{"formula": "Na3AlF6", "sg": "I4/mmm", "case": "at 5 GPa", "xc": "LDA", "electron effective mass [electron masses]": 0.58}
{"formula": "SrAlGeH", "sg": "P3m1", "xc": "LDA", "electron effective mass [electron masses]": 0.22}
{"formula": "Mg3Zn3S4Se2", "sg": "P3m1", "case": "+2% uniaxial strain along [1-100], other dimensions held", "xc": "PBEsol", "electron effective mass [electron masses]": 0.18}
{"formula": "chalcopyrite-type CuPN₂", "xc": "r²SCAN", "electron effective mass [electron masses]": 0.41}